SevenNet-0 (machine-learned potential) run on LaRu2CP (Cmcm) finished: ΔH_f = -0.68 eV/atom
vdW-DF-C09 run on GaRhZr (P-62m) finished: density of electronic states g(E) within roughly 0.2 eV on either side of the Fermi level = 0.591 states/eV per atom
RPA@r2SCAN run on MgZrPd2 (P63/mmc) finished: relative energy vs. the Fm-3m polymorph = 36.90 meV per atom
PET-OMat-S (machine-learned potential) run on Ga2Co5Mn (I4/mmm), biaxially strained by +1% in the (110) plane finished: E(ε) − E(0) = 1.270 meV per atom, ⟨σ_∥⟩ (tension positive) = 1.746 GPa